With HSE06 ΔSCF on r2SCAN+rVV10 geometries, we obtain for a surface Hf atom (bonded to 5 O, and to Br of the adsorbate; 1.7 Å below the adsorbate-free surface's top heavy atom) beside reacted HBr (split into Br (on Hf) and H (on O)) on clean a-HfO2 slab (adsorbed at a surface density of 0.84 × 10¹⁴ per cm²) (remark: its lab check passed, but had no case like this; one small patch, and a learned potential made the glass; other products may be lower; less sure for a transition metal in a compound) a Hf 4f7/2 BE shift from the substrate signal of 0.27 eV.